Computed values

DFT-LDA predicts that HfZr2Ti2N5 (R-3m, No. 166) has a density of states N(E) averaged over approximately EF ± 0.2 eV of 0.373 states/eV per atom.
GFN1-xTB (tight binding) gives SiC (P-6m2, No. 187) a density of states N(E) averaged over approximately EF ± 0.2 eV of 0.404 states/eV per atom, a ⟨vF⟩ of 5.702 10⁵ m/s and a ΔE relative to P3m1 of 1355 meV per atom.
DFT-LDA predicts that VWO5 (I4mm, No. 107) (at the lattice parameters of ZrWO5) has a density of states N(E) averaged over approximately EF ± 0.2 eV of 0.426 states/eV per atom.
optB88-vdW gives D022 VPt3 (I4/mmm) (-2% uniaxial strain along [110]) a density of states N(E) averaged over approximately EF ± 0.2 eV of 0.858 states/eV per atom, a ⟨vF⟩ of 3.370 10⁵ m/s, a spin polarization near EF of 28.77 % and a maximum local spin moment of 0.629 μB. In the lab, unstrained VPt3 (phase not stated) shows an ordered moment of 1 μB (for V, 1.7 K, atomically ordered).
r2SCAN meta-GGA gives InAs (C2/m, No. 12) (at the lattice parameters of InSb) a density of states N(E) averaged over approximately EF ± 0.2 eV of 0.606 states/eV per atom and a ⟨vF⟩ of 8.963 10⁵ m/s.
PBE+D3(BJ) predicts that K2AgGaH6 (Fm-3m, No. 225) (P = 6 GPa) has a density of states N(E) averaged over approximately EF ± 0.2 eV of 0.091 states/eV per atom.
r2SCAN meta-GGA gives PtCoB2 (I-4m2, No. 119) (under biaxial strain of +1.5% in the (001) plane) a density of states N(E) averaged over approximately EF ± 0.2 eV of 0.251 states/eV per atom.
revPBE+D3(BJ) gives Ge2SiC (P-4m2) (-2% biaxial strain in the (001) plane) a density of states N(E) averaged over approximately EF ± 0.2 eV of 0.051 states/eV per atom, an elastic strain energy of 8.705 meV per atom and an average of the two in-plane principal stresses (tension taken as positive) of -4.433 GPa.
r2SCAN+rVV10 gives face-centered cubic Au a density of states N(E) averaged over approximately EF ± 0.2 eV of 0.270 states/eV per atom, a ⟨vF⟩ of 14.18 10⁵ m/s, a G_VRH of 20.69 GPa, a Hill-averaged Young's modulus of 59.59 GPa, a C11 of 181.6 GPa and a C12 of 157.9 GPa. When Au (Fm-3m) is measured, the shear modulus is 27 GPa (polycrystal, pure, annealed), the Young's modulus is 80 GPa (fcc, 298 K), the C11 is 186 GPa (fcc, single crystal, 298 K) and the C12 is 157 GPa (fcc, single crystal, 298 K).
r2SCAN meta-GGA gives Hf2MoCN2 (P3m1) a density of states N(E) averaged over approximately EF ± 0.2 eV of 0.333 states/eV per atom.
r2SCAN meta-GGA gives TiMo2Si6 (C222, No. 21) a density of states N(E) averaged over approximately EF ± 0.2 eV of 0.351 states/eV per atom.
DFT (PBE) gives Rh (Fm-3m, No. 225) a density of states N(E) averaged over approximately EF ± 0.2 eV of 1.264 states/eV per atom, a ⟨vF⟩ of 6.238 10⁵ m/s, a G_VRH of 155.9 GPa, a Hill-averaged Young's modulus of 389.6 GPa, a C11 of 416.6 GPa and a C12 of 180.6 GPa. When it is measured, the shear modulus is 149.9 GPa, the Young's modulus is 372 GPa (298 K), the C11 is 413 GPa (single crystal) and the C12 is 194 GPa (single crystal).